Task: estimate the rev-vdW-DF2 result for Mg₂ZrBr₆ in P3m1, #156 (species: ZrBr4, start: crystal).
Answer: mass that the first step gives off as ZrBr4 29.9 %